Simulation summary

Q: What does the relaxation of a second structure type (r²SCAN) give for wurtzite indium phosphide (P6$_3$mc, hexagonal)?
A: The DFT energy gap change upon transition to the B1 (rock-salt) phase is -1.10 eV and the volume change on transformation to the rock-salt structure is -19.5 %.

Task: estimate the the relaxation of a second structure type (r²SCAN+rVV10) result for BaO (P63/mmc).
Answer: DFT energy gap change upon transition to the B1 (rock-salt) phase -0.12 eV and volume change on transformation to the rock-salt structure -14.4 %